Simulation summary

Ga atom occupying an Nb site in amorphous Ni60Nb40, averaged over sites; r²SCAN (remark: not checked against measurements; a learned potential made the glass; only 1 site gave a value; sites were chosen for an easy hop of the host's atom); binding energy to a neighbouring Nb vacancy (positive if they attract): -0.18 eV; barrier to hop into a neighbouring Nb vacancy: 0.25 eV